## In2Al5P7 (I-4m2)
r²SCAN results
density: 3.147 g/cm³
mean distance to the nearest neighbour: 2.402 Å
lattice constant a: 3.955 Å
lattice constant c: 39.21 Å
mean distance from the P site to its 4 nearest neighbours: 2.425 Å

## Sr2LaAgF8 (I4/mmm)
r²SCAN results
density: 4.935 g/cm³
mean distance to the nearest neighbour: 2.456 Å
lattice constant a: 5.792 Å
lattice constant c: 11.51 Å
mean distance from the Sr site to its 8 nearest neighbours: 2.502 Å

## AcLuTe3 (Cmcm)
HSE results
density: 7.581 g/cm³
mean distance to the nearest neighbour: 3.059 Å
lattice constant a: 4.430 Å
lattice constant b: 14.22 Å
lattice constant c: 10.91 Å
mean distance from the Te site to its 2 nearest neighbours: 3.020 Å

## K2HgSe (Fm-3m)
HSE results
density: 4.582 g/cm³
mean distance to the nearest neighbour: 3.479 Å
lattice constant a: 8.034 Å
mean distance from the K site to its 8 nearest neighbours: 3.479 Å

## Ca3Cd (Pm-3m)
r²SCAN results
density: 2.829 g/cm³
mean distance to the nearest neighbour: 3.641 Å
lattice constant a: 5.150 Å
mean distance from the Cd site to its 12 nearest neighbours: 3.641 Å

## Pb4Cd2SeTe5 (P3m1)
GGA-PBEsol results
density: 8.090 g/cm³
mean distance to the nearest neighbour: 3.079 Å
lattice constant a: 4.414 Å
lattice constant c: 21.54 Å
mean distance from the Cd site to its 6 nearest neighbours: 2.994 Å

## BiTeSe (C2/m)
r²SCAN results
density: 7.136 g/cm³
mean distance to the nearest neighbour: 2.703 Å
lattice constant a: 11.49 Å
lattice constant b: 4.359 Å
lattice constant c: 9.252 Å
β of the conventional cell: 123.4 °

## Y3Pt2Ga (P4/mmm)
r²SCAN results
density: 9.227 g/cm³
mean distance to the nearest neighbour: 3.016 Å
lattice constant a: 3.485 Å
lattice constant c: 10.77 Å
mean distance from the Pt site to its 8 nearest neighbours: 3.017 Å

## GaAl2As2P (Cm)
r²SCAN results
density: 3.828 g/cm³
mean distance to the nearest neighbour: 2.400 Å
lattice constant a: 13.14 Å
lattice constant b: 3.967 Å
lattice constant c: 5.601 Å
β of the conventional cell: 115.2 °

## Pt3Au6ZnHg2 (Cmm2)
r²SCAN results
density: 17.96 g/cm³
mean distance to the nearest neighbour: 2.774 Å
lattice constant a: 4.098 Å
lattice constant b: 12.39 Å
lattice constant c: 8.136 Å
mean distance from Zn to its 12 nearest neighbours: 2.893 Å

## Li2YAlSeS3 (Pm)
r²SCAN results
density: 3.336 g/cm³
mean distance to the nearest neighbour: 2.549 Å
lattice constant a: 6.570 Å
lattice constant b: 3.748 Å
lattice constant c: 6.587 Å
β of the conventional cell: 110.6 °

## YLuNi2Sb2 (P-4m2), superlattice, 1/1 stacking
r²SCAN results
density: 8.384 g/cm³
mean distance to the nearest neighbour: 2.713 Å
lattice constant a: 4.440 Å
lattice constant c: 6.278 Å
mean distance from Y to its 4 nearest neighbours: 2.736 Å
mean distance from Lu to its 4 nearest neighbours: 2.702 Å

## BaAgGaSn2 (I4mm)
r²SCAN results
density: 6.886 g/cm³
mean distance to the nearest neighbour: 2.901 Å
lattice constant a: 4.801 Å
lattice constant c: 11.56 Å
mean distance from the Ag site to its 5 nearest neighbours: 2.806 Å

## B3 calcium telluride
HSE results
density: 3.120 g/cm³
mean distance to the nearest neighbour: 3.072 Å
lattice constant a: 7.094 Å
mean distance from the Ca site to its 4 nearest neighbours: 3.072 Å
lab value: CaTe (B1, Fm-3m): density = 4.33 g/cm³

## Rb2SrCdAs2 (P-4m2)
r²SCAN results
density: 4.280 g/cm³
mean distance to the nearest neighbour: 3.186 Å
lattice constant a: 4.960 Å
lattice constant c: 8.214 Å
mean distance from the Sr site to its 4 nearest neighbours: 2.986 Å

## Sr2GeSe4 (P2_1/m)
r²SCAN results
density: 4.646 g/cm³
mean distance to the nearest neighbour: 2.573 Å
lattice constant a: 7.050 Å
lattice constant b: 7.045 Å
lattice constant c: 8.521 Å
β of the conventional cell: 107.8 °
lab value: Sr2GeSe4 (orthorhombic): density = 4.66 g/cm³ (X-ray density from lattice parameters)

## HfZn (P4/nmm)
r²SCAN results
density: 11.23 g/cm³
mean distance to the nearest neighbour: 2.773 Å
lattice constant a: 3.091 Å
lattice constant c: 7.545 Å
mean distance from the Zn site to its 14 nearest neighbours: 3.007 Å

## Mn2Fe4Al3In3 (I4/mmm)
r²SCAN results
density: 6.921 g/cm³

## Ca2La4In2SO (I4/mmm)
r²SCAN results
density: 5.312 g/cm³
mean distance to the nearest neighbour: 2.740 Å
lattice constant a: 7.507 Å
lattice constant c: 10.13 Å
mean distance from O to its 6 nearest neighbours: 2.498 Å
mean distance from S to its 6 nearest neighbours: 2.730 Å

## Ru5Ga (Cmmm)
GGA-PBEsol results
density: 11.73 g/cm³
mean distance to the nearest neighbour: 2.601 Å
lattice constant a: 3.746 Å
lattice constant c: 3.769 Å
mean distance from the Ru site to its first shell of neighbours: 2.801 Å

## Zn3InAlS6 (R3m)
r²SCAN+D3(BJ) results
density: 3.994 g/cm³
mean distance to the nearest neighbour: 2.332 Å
lattice constant a: 3.744 Å
lattice constant c: 54.48 Å
mean distance from the In site to its 4 nearest neighbours: 2.454 Å

## LuCuO2 (P6_3/mmc)
r²SCAN results
density: 7.762 g/cm³
mean distance to the nearest neighbour: 1.919 Å
lattice constant a: 3.427 Å
lattice constant c: 11.38 Å
mean distance from the Lu site to its 6 nearest neighbours: 2.231 Å

## Mg8Cu2AlZn (P422)
r²SCAN results
density: 3.031 g/cm³
mean distance to the nearest neighbour: 2.701 Å
lattice constant a: 6.639 Å
lattice constant c: 5.143 Å
mean distance from Zn to its 10 nearest neighbours: 2.727 Å
mean distance from Al to its 10 nearest neighbours: 2.783 Å

## β-tungsten, uniaxial strain ε = +1% along [110]
r²SCAN results
density: 18.86 g/cm³
mean distance to the nearest neighbour: 2.600 Å
shortest distance from W to its first shell of neighbours: 2.524 Å
longest distance from W to its first shell of neighbours: 3.114 Å
mean transverse strain: -0.321 %
lab value: unstrained W (β (A15, Cr3Si type), Pm-3n): density = 19.1 g/cm³ (pycnometric)